Simulation summary

According to DFT (r2SCAN), tetragonal Co<sub>2</sub>(CN<sub>2</sub>)N (space group P-4m2) has a modulus of elasticity in shear of 24 GPa and an E of 66 GPa.
At the r2SCAN+U level, orthorhombic Na<sub>2</sub>MnO<sub>4</sub> (sodium manganate) (space group Cmcm) shows a density of 2.91 g/cm3 and a decomposition energy (negative if stable) of 63 meV per atom.
According to DFT (r2SCAN), orthorhombic ZrMo<sub>2</sub>N<sub>4</sub> (space group Cmc2<sub>1</sub>) has a density of 7.10 g/cm3, a decomposition energy (negative if stable) of -106 meV per atom, an E<sub>coh</sub> of 6.24 eV/atom and a density of states at the Fermi level of 0.03 per eV per atom.
According to r2SCAN+rVV10, rhombohedral NiTe<sub>3</sub> (space group R-3) has a density of 7.49 g/cm3, an E<sub>coh</sub> of 3.21 eV/atom and a density of states at the Fermi level of 0.588 per eV per atom.
According to r2SCAN+rVV10, Pd5Te3 (space group C2) has a volume per atom of 20.6 Å³/atom.
At the DFT (r2SCAN) level, orthorhombic Pd<sub>3</sub>S (space group Cmcm) shows a density of 9.24 g/cm3, a decomposition energy (negative if stable) of -5 meV per atom, an E<sub>coh</sub> of 4.08 eV/atom and a density of states at the Fermi level of 0.25 per eV per atom. When Pd3S (Ama2) is measured, the density is 9.57 g/cm³ (single crystal, calculated from measured cell, X-ray).
According to DFT (r2SCAN), hexagonal Zr<sub>2</sub>Nb<sub>6</sub>Mn<sub>9</sub>Be<sub>2</sub> (space group P-6m2) has a heat of formation of -0.06 eV/atom.
According to r2SCAN+DMFT at 600 K with a fixed double counting, paramagnetic, CoTe (space group C2/m) (double counting: fixed, bands: r2scan, kelvin: 600) has a DMFT-calculated electronic gap of the paramagnet of 0.0 eV, a DMFT mass renormalization of 1.50, a DMFT Sommerfeld coefficient C<sub>el</sub>/T per formula unit of 10.0 mJ/(mol K²), a largest long-lived local moment along one axis in paramagnetic DMFT of 0.36 Bohr magnetons and a largest unscreened (instantaneous) local moment along one axis within DMFT of 1.51 Bohr magnetons.